When cubic Ag3Rh (Pm-3m) is calculated with PET-OMat-S (machine-learned potential), the mixing energy relative to Rh and Ag in the Fm-3m structure is 207.1 meV atom⁻¹.